DFT results

SOGGA gives the Al₅Co₆Ti(010) surface (space group Cmmm, no. 65) (12.0 Å thick film) a calculated band gap of 0.00 eV.
HSE06 gives GaHg₂AgSe₃S (space group Cm, no. 8) a calculated band gap of 0.73 eV.
When bulk MnO2 (β) is measured, the band gap is 0.26 eV (thermal gap from intrinsic conduction, intrinsic conductivity vs temperature). HSE06 predicts that the gamma-MnO₂(001) surface (space group C2/m, no. 12) (19.6 Å thick film) (remark: not the ground state) has a calculated band gap of 1.64 eV.
PBEsol predicts that the (100) surface of HfFeP (space group Pnma) (15.5 Å film) has a calculated band gap of 0.00 eV.